Calculated properties

## Cd2ZnS3 in P63mc, #186
HSE06 results
volume: 24 Å³ per atom

## Al4PAsSb2 in P-4m2, #115
LDA results
lowest optical phonon at the zone centre (negative if imaginary): 58.97 cm⁻¹

## antiperovskite Mg3NSb, at 2 GPa
PET-OMat-S (machine-learned potential) results
mean lattice thermal conductivity at 300 K: 7.714 W/(m K)
mean lattice thermal conductivity at 300 K with a single isotope of each element: 7.917 W/(m K)

## MgHfGa6 in P4/mmm, #123
PBEsol results
volume: 17 Å³ per atom

## ZrNbMo in P3m1, #156
r²SCAN results
phonon-limited resistivity at 300 K: 24 μΩ cm

## HfZrCN in Pmma, #51
WC results
remark: doubtful: it includes the strain energy of another functional's geometry
formation energy: -1.3 eV per atom

## Au2HgGeTe4 in I-42m, #121, -0.5% uniaxial strain along [100]
OFR2 results
density of states within about 0.2 eV of the Fermi level: 0.136 states/eV per atom

## layered perovskite Rb2MnF4
HSE06 results
remark: doubtful: two programs disagree under PBEsol
largest spin moment on one atom: 4.445 μB